DFT results

* Cu2HgS2SiTe2 (space group C2): hybrid DFT (HSE06) theoretical band gap 1.08 eV